Simulation summary

- Zr3Ti2C4N (space group Imm2): SCAN+rVV10 (remark: doubtful: it includes the strain energy of another functional's geometry) enthalpy of mixing ΔH_mix from the Immm end members Ti5C4N and Zr5C4N 83.53 meV atom⁻¹